LAK on r2SCAN geometries predicts that an O atom (bonded to 4 In; 3.35 Å from the defect) at an O vacancy holding one H (charge -1; as H on metal; the missing O was bonded to 2 In and 1 Zn; nearest metals In at 2.0 Å, In at 2.1 Å, Zn at 2.7 Å, Zn at 3.5 Å and In at 3.6 Å) in low-density amorphous structure of InGaZnO4 at 5.53 grams per cubic centimetre (remark: such values missed their lab check; a learned potential made the glass; it may ionize in a larger cell; metals trap two of the electrons, and in HSE06 such forms are almost never as stable as charge +1) has a quadrupole coupling C_Q of ¹⁷O of 2.52 MHz.